Within GFN1-xTB (tight binding), Bi₃SbSeTe₅ (space group Cm) (under biaxial strain of +2% in the (100) plane, other dimensions fixed) is found to have an energy relative to the unstrained cell of 6.847 meV/atom and a mean in-plane stress, positive in tension of 1.757 GPa.
Within B3LYP, Ag₂BrI (space group R3m) is found to have a computed smallest direct gap of 2.484 eV.
zinc-blende AlP (space group F4̄3m) ((001) biaxial strain, ε = +2.25%) was studied in RPBE (remark: without LO-TO splitting), where its highest zone-center phonon equals 409 cm-1. As measured, unstrained AlP (zincblende, F-43m) has a zone-centre TO phonon of 439.4 cm⁻¹ (single crystal).
NbFeBa₂O₆ (space group Amm2) ((001) biaxial strain, ε = +1.6%) was studied in SevenNet-0 (machine-learned potential), where its volume equals 14 Å³/atom.
Within WC, AgYTe₂ (space group P4̄2₁m) (uniaxially strained by -2% along [110]) is found to have a computed band gap of 0.7 eV.
Within PBE, Al₂GaInSb₄ (space group P4̄m2) (uniaxially strained by -1% along [110]) is found to have an energy relative to the unstrained cell of 0.490 meV/atom and a uniaxial stress, positive in tension of -0.481 GPa.
Within PBE, AgCu3Ni2Sn2 (space group Amm2) (+3% biaxial strain in the (010) plane) is found to have a density of states within about 0.2 eV of the Fermi level of 0.476 states/eV per atom, an energy relative to the unstrained cell of 12.64 meV/atom and a mean in-plane stress, positive in tension of 4.595 GPa.
AgRbSe (space group F4̄3m) was studied in SevenNet-l3i5 (machine-learned potential), where its formation energy equals -0.4 eV/atom.
Within vdW-DF-C09, Fe₅La (space group P6/mmm) is found to have a density of states within about 0.2 eV of the Fermi level of 1.148 states/eV per atom, a spin polarisation near the Fermi level of -13.94 % and a largest spin moment on one atom of 2.015 μB.
Within r²SCAN, CaSrAsBr (space group Pmm2) (fixed SrCaAsI cell) is found to have a lowest optical phonon at the zone centre (negative if imaginary) of 51.01 cm⁻¹.
AlGaSc₂O₆ (space group P6̄m2) was studied in r²SCAN (remark: doubtful: it includes the strain energy of another functional's geometry), where its formation energy equals -3.3 eV/atom.
Within GFN1-xTB (tight binding), CSi₅N₈ (space group I4̄) (uniaxially strained by -1.5% along [001]) is found to have a volume of 9 Å³/atom.
CdHgS2 (space group P3m1) (+2.4% biaxial strain in the (10-10) plane) was studied in Stillinger-Weber (force field), where its lowest optical phonon at the zone centre (negative if imaginary) equals 72.85 cm⁻¹.
Within SevenNet-0 (machine-learned potential), wurtzite CdTe (space group P6₃mc) ((0001) biaxial strain, ε = +0.5%) is found to have an energy relative to the unstrained cell of 0.318 meV/atom and a mean in-plane stress, positive in tension of 0.279 GPa.
HfSiC₂ (space group P3m1) was studied in SCAN, where its density of states within about 0.4 eV of the Fermi level equals 0.336 states/eV per atom.
Within PBE, TiMgO₃ (space group C2/m) ((001) biaxial strain, ε = +3%) is found to have an electron effective mass of 4.21 m_e.
Within revPBE, Ni₂Ge (space group P6₃/mmc) is found to have a computed band gap of 0.0 eV.
Within HSE06@PBE, Al₃GaZn₂O₈ (space group Cm) (uniaxially strained by -1% along [001]) is found to have a computed smallest direct gap of 4.050 eV.
AlB₃N₃As (space group Pmm2) was studied in PBE+D3(BJ), where its volume equals 18 Å³/atom.
Re₂LaSiC (space group Cmcm) was studied in PET-OMat-S (machine-learned potential), where its lowest optical phonon at the zone centre (negative if imaginary) equals 43.92 cm⁻¹.
Within r²SCAN, AlScO₃ (space group R32) is found to have a lowest optical phonon at the zone centre (negative if imaginary) of 212.1 cm⁻¹.
Within HSE06@PBE, CdZnW2O8 (space group P2) (+3% biaxial strain in the (010) plane, other dimensions held) is found to have a computed band gap of 4.7 eV.
NiCoMo₂Si₂ (space group R3̄m) (uniaxially strained by -0.75% along [112̄0]) was studied in PET-OMat-S (machine-learned potential), where its volume equals 15 Å³/atom.
HgNSe₃ (space group C2/m) was studied in PBE+D3(BJ), where its density of states within about 0.2 eV of the Fermi level equals 0.385 states/eV per atom.